| formula | case | method | remark | soft-mode frequency along b [cm-1] | soft-mode share of the ionic permittivity along c |
|---|---|---|---|---|---|
| O-site co-substituted SrHfO₃ perovskite (1 N + 1 F, 8-f.u. cell) | zero-stress geometry in P1, lowest-energy atomic arrangement found, axes chosen so that a_pc ≤ b_pc ≤ c_pc | LDA | the same calculation in r2SCAN+rVV10 missed its lab check | 196 | 0.09 |